compound	case	method	remark	⁶⁷Zn NMR quadrupolar coupling parameter C_Q [MHz]	asymmetry ηQ of the quadrupole coupling tensor
amorphous oxide of In and Zn in the atomic ratio 2:1	Zn atom (bonded to 5 O; 3.98 Å from the defect) at an O vacancy (charge +2; the missing O was bonded to 4 In; nearest metals In at 2.3 Å, In at 2.4 Å, In at 2.5 Å, In at 2.8 Å and Zn at 3.4 Å)	r2SCAN meta-GGA	such values missed their lab check; a learned potential made the glass	18.6	0.83